optB86b-vdW on r2SCAN geometries run on Ir [Fm-3m, #225], substitutional Bi (remark: not checked against measurements) finished: Bi defect formation energy (reference: elemental bulk Bi) = 2.78 eV
RPBE on rescaled r2SCAN geometries run on trinickel silicide [Pm-3m], P at a vacancy trap on the Ni sublattice, 11 Ni and 1 Si neighbouring P, after migration of one Si from its own sublattice to that of Ni, energy to create the vacancy included, P supplied by PH3 liberating H2, Ni removed to a pure Ni reservoir (remark: not checked against measurements) finished: solution energy without ZPE correction = 0.61 eV, solution energy including r2SCAN zero-point energy = 0.42 eV
r2SCAN+rVV10 run on amorphous Ta3N5, one H2 molecule, at one cell's lowest site, centred 2.43 Å from the nearest atom of the undisturbed glass, closest contact H to N 2.11 Å (remark: not checked against measurements; a learned potential made the glass; for the intact gas, which may also react with the glass) finished: binding energy of the dissolved species in the host (free gas as zero, negative if bound) = 0.21 eV, ΔZPE of dissolution = 0.15 eV
PBEsol on r2SCAN geometries run on nickel disilicide [Fm-3m], substitutional Au impurity at the Ni site (Au_Ni), chemical potentials bounded by the elemental phases or spontaneous vacancy formation, competing compounds not considered (remark: not checked against measurements) finished: solution energy of Au under Ni-rich conditions, relative to bulk Au = 2.58 eV, solution energy of Au under Si-rich conditions, relative to bulk Au = 1.22 eV
r2SCAN meta-GGA run on single interstitial Pt atom in a-W2C, geometry-optimized from the largest cavities, site average (remark: not checked against measurements; a learned potential made the glass; an estimate, as the glass settled further at some sites) finished: formation energy in the Pt-rich limit (bulk Pt reference) = 0.47 eV
optB86b-vdW on r2SCAN geometries run on Ru2Al3 [I4/mmm], substitutional Cu impurity at the Al site (Cu_Al), most stable of the symmetry-inequivalent sites (remark: not checked against measurements) finished: defect formation energy of dissolved Cu, chemical potentials fixed by bulk Cu and bulk Al = 1.64 eV
RPBE on r2SCAN geometries run on hafnium(III) nitride [Fm-3m], substitutional Cd impurity at the N site (Cd_N), chemical potentials bounded by the elemental phases or spontaneous vacancy formation, competing compounds not considered (remark: not checked against measurements) finished: solution energy of Cd under Hf-rich conditions, relative to bulk Cd = 7.04 eV, solution energy of Cd under N-rich conditions, relative to bulk Cd = 7.81 eV
RPBE on r2SCAN geometries run on TiTaN2 [I41/amd], Ga on Ti's site, an ordered alloy (remark: not checked against measurements) finished: defect formation energy of dissolved Ga, chemical potentials fixed by bulk Ga and bulk Ti = 3.93 eV